Computed values

clean InN(10-10), reaction GaCl3(g) → GaCl2* + Cl* (dissociative adsorption; GaCl2 goes to the In atom and Cl to the N atom) at two top atoms that face each other across a trough (bare In and bare N), 1.61 nm² cell
functional: r2SCAN+rVV10
remark: a carrier lies partly on the slab's underside
R(Ga-In) in the transition-state geometry, new bond: 3.30 angstrom
R(Cl-N) in the transition-state geometry, new bond: 1.93 angstrom
TS bond length of the Ga–Cl bond that is cleaved: 4.86 angstrom
minimum possible magnitude of the imaginary frequency at the saddle point: 306 cm⁻¹